IrBaO₅(001) surface (P1̄), 13.2 Å film | DFT (r2SCAN) | surface energy 0.43 J m⁻²
Zn4Al (R-3m), (0001) surface, 10.9 Å film | MACE-MPA-0 (machine-learned potential) | surface energy 0.63 J m⁻²